DFT results

Task: estimate the RPBE result for the (001) facet of manganese monogermanide (P2_13, cubic) (6.9 Å film).
Answer: net moment 0.98 μB/atom

Q: What does LDA give for substitutional Sn on the Ga site (site 1 of 2) in ordered Ga0.5Al0.5N (P3m1, trigonal) (25% Sn)?
A: The lattice constant a is 3.148 Å, the lattice constant c is 10.47 Å, the mean distance from the doped site to its 4 nearest neighbours is 2.170 Å and the change in volume per atom is 5.094 %.

Q: What does LDA give for substitutional Al on the Ge site (site 2 of 5) in ordered Ge0.9Si0.1 (I-4m2, tetragonal) (1 in 27) (remark: doubtful: it includes the strain energy of another functional's geometry)?
A: The substitution energy is 0.35 eV.

Q: What does PBEsol give for NaTlO2 (R-3m, rhombohedral)?
A: The calculated widest gap near the Fermi level is 0.649 eV and the calculated gap between filled and empty levels is 0.649 eV.

Task: estimate the PBE result for a neutral In vacancy in wurtzite indium phosphide (P6_3mc, hexagonal) (36-atom cell) (remark: doubtful: the moment doesn't fit the electron count, so bands are partly filled on this k-mesh).
Answer: net spin moment of the cell 1.498 μB and largest spin moment on one atom 0.240 μB

Task: estimate the PBE+D3 result for the (0001) facet of beta-germanium nitride (6.2 Å film).
Answer: ionization energy 6.01 eV

Task: estimate the PBE result for a (010) film of InAl2P3 (about 12 Å thick ({110} on the underlying cubic axes), with N for the outermost P).
Answer: calculated smallest direct gap 0.527 eV

Task: estimate the PBEsol result for the (110) surface of TiCo (Pm-3m) (10.4 Å film) (remark: doubtful).
Answer: net moment 0.02 μB/atom

Q: What does r2SCAN give for a neutral Li interstitial in normal spinel cobalt gallate (28-atom cell)?
A: The net spin moment of the cell is 0.927 μB and the largest spin moment on one atom is 2.549 μB.

Task: estimate the revPBE result for the (10-10) surface of hcp Al (P63/mmc) (4.9 Å film).
Answer: work function 3.93 eV
Experiment gives Al (fcc, Fm-3m) a work function of 4.08 eV.

Task: estimate the MACE-MPA-0 (machine-learned potential) result for the (100) facet of TiW4 (C2/m, monoclinic) (19.2 Å film).
Answer: surface energy 3.67 J/m2

Task: estimate the LDA result for the (0001) surface of alpha-B (R-3m) (8.3 Å film).
Answer: work function 5.03 eV
In the lab, B (phase not stated) shows a work function of 4.5 eV (photoelectric).

Task: estimate the PBE result for the (010) facet of Al5InP6 (Cm, monoclinic) (11.7 Å film).
Answer: electron affinity 4.43 eV

Task: estimate the SevenNet-0 (machine-learned potential) result for Pt2CuAl6 (I4/mmm).
Answer: elastic constant C44 31.56 GPa

Q: What does PET-OMat-S (machine-learned potential) give for the (010) facet of CoNi2Al3 (Cmmm, orthorhombic) (18.4 Å film)?
A: The surface energy is 1.56 J/m2.

Q: What does MEAM (force field) give for the (11-20) facet of NiAl2 (P-3m1, trigonal) (4.2 Å film)?
A: The surface energy is 1.16 J/m2.